DFT results

At the r2SCAN+rVV10//rev-vdW-DF2 level, CH2C(O)CHC* + O* -> CHC(O)CHC* + OH* on Mo (110) (remark: the same calculation in rev-vdW-DF2 missed its lab check) shows an energy barrier measured from the isolated adsorbed reactants of 1.63 eV.